{"formula": "tetragonal Ag8Al7GaMg16Te32", "sg": "I-42m, No. 121", "xc": "HSEsol", "total magnetic moment per atom [μB per atom]": 0.00}
{"formula": "Y8P3S4", "sg": "C2/m", "xc": "r²SCAN", "mass density [g/cm³]": 4.49, "energy relative to competing phases [meV per atom]": 16, "cohesion energy [eV atom⁻¹]": 5.67, "N(EF) [per eV per atom]": 0.36}
{"formula": "orthorhombic Ba3Ge5", "sg": "Cmcm, No. 63", "xc": "DFT-LDA", "mass density [g/cm³]": 5.99, "energy relative to competing phases [meV per atom]": -14, "N(EF) [per eV per atom]": 0.42}
{"formula": "rhombohedral Cd3ClF5", "sg": "R-3m, No. 166", "xc": "r2SCAN+rVV10", "G-modulus [GPa]": 21, "E [GPa]": 55}